r2SCAN predicts that Ti occupying the Al sublattice at the Σ9 (221)[1-10] symmetric tilt boundary of CsCl-structured RuAl (solute concentration per unit boundary area: 1.25 nm⁻²) (remark: the solute's site lies off the boundary plane) has a shortest Ti–Ru interatomic distance of 2.51 Å, a shortest Ti–Al interatomic distance of 2.92 Å, a q_Bader(Ti solute) of 1.49 e and a change in grain boundary normal expansion with respect to the clean boundary of 0.01 Å.